Simulation summary

formula	space group	system	functional	remark	result
monoclinic HfO2	P21/c	C on O's site, on the O site with 3 Hf neighbours at a mean 2.08 Å, net spin 0 μB at charge +2 and 1 μB at charge +1, in a metastable form at charge +2	DD-r²SCAN + one-dimensional multiphonon theory with HSE06 coupling	one charge is never the lowest (negative U); the spin is unsure; a lower electronic state was found; from an extrapolated curve; other routes probably dominate; such values missed their lab check badly, and real capture can be far faster	electron capture cross-section σ_n at 300 K via direct multiphonon emission, defect charge q = +2 before capture 6.5e-24 cm²
4H-carborundum	-	silicon divacancy, Si(h) and Si(k) sites, total magnetization 6 μ_B (q = -2) and 5 μ_B (q = -3), metastable structure at both q = -2 and q = -3	DD-r²SCAN + one-dimensional multiphonon theory with HSE06 coupling	the same atoms are lower as another defect; the pair isn't bound at some charges; from an extrapolated curve; such values missed their lab check badly, and real capture can be far faster	electron capture cross-section σ_n at 300 K via direct multiphonon emission, defect charge q = -2 before capture 5.8e-20 cm²
wurtzite GaN	P63mc	F on N's site, net spin 0 μB at charge +2 and 1 μB at charge +1	r²SCAN + one-dimensional multiphonon theory with HSE06 coupling	one charge is never the lowest (negative U); one vibration describes it poorly; from an extrapolated curve; near or past the s-wave limit, so it only shows fast capture; such values missed their lab check badly, and real capture can be far faster	electron capture cross-section σ_n at 300 K via direct multiphonon emission, defect charge q = +2 before capture 3.1e-15 cm²
β-trisilicon tetranitride	-	complex of a vacant N site and a Si antisite on the N site, at N sites with 3 Si neighbors (average 1.73 Å) and 3 Si neighbors (average 1.74 Å), spin moment 1 μB in the +3 charge state and 0 μB in the +2 charge state	HSE06 + one-dimensional multiphonon theory	the pair isn't bound at some charges; the repulsion is overstated; such values missed their lab check badly, and real capture can be far faster	direct nonradiative multiphonon hole capture cross section at T = 300 K, initial charge state +2 7.4e-24 cm²; direct nonradiative multiphonon hole capture cross section at T = 450 K, initial charge state +2 1.2e-22 cm²; direct multiphonon rate coefficient for hole capture at T = 300 K into the defect with initial charge q = +2 8.6e-17 cm³/s; apparent activation energy E_σ for hole capture at charge +2, from the cross-section near 300 K 0.19 eV